Q: What does r2SCAN give for Cd solute at the (10-12)[1-210] symmetrical tilt grain boundary in hcp Ti (substituting for Ti 2.0 Å from the boundary plane, one solute atom per 0.81 nm²) (remark: this method missed its lab check; the host has moments that may be an artifact)?
A: The segregation energy from a substitutional site in bulk Ti (negative if bound) is -0.11 eV.